Calculated properties

With DFT-PBE, we obtain for the Al_i^× defect in In2GaAlO6 [P-6m2] (30-atom cell) a calculated widest gap near the Fermi level of 2.205 eV and a calculated gap between filled and empty levels of 0.000 eV.
With DFT-PBE, we obtain for IrPt [P4/mmm] a density of states within about 0.4 eV of the Fermi level of 1.287 states/eV per atom.
Calculations on a (010) slab of Al5InN6 [C2/m] (8.9 Å film) with DFT-PBEsol yield a mean distance to the nearest neighbour of 1.964 Å, a distance between the film's outermost nuclei of 7.484 Å and a shortest distance between two atoms of 1.933 Å.
With DFT-PBE, we obtain for a (110) slab of B1 ZrN (6.5 Å film) a work function of 2.99 eV. When ZrN (Fm-3m) is measured, the work function is 3.9 eV.